{"formula": "diamond-cubic Ge", "sg": "Fd-3m", "case": "K on Ge's site", "xc": "DFT-r2SCAN", "shortest K–Ge separation, defect charge -1 [Å]": 2.79, "displacement of K from the lattice site in charge state -1 [Å]": 1.47, "shortest K–Ge separation, defect charge -2 [Å]": 2.78, "displacement of K from the lattice site in charge state -2 [Å]": 1.45, "shortest K–Ge separation, defect charge -3 [Å]": 2.85, "displacement of K from the lattice site in charge state -3 [Å]": 1.39}
{"formula": "zincblende GeSi", "case": "potassium dopant on a silicon site (KSi)", "xc": "DFT-HSE06", "remark": "this charge state isn't settled", "shortest K–Ge separation, defect charge -2 [Å]": 2.94, "displacement of K from the lattice site in charge state -2 [Å]": 1.35}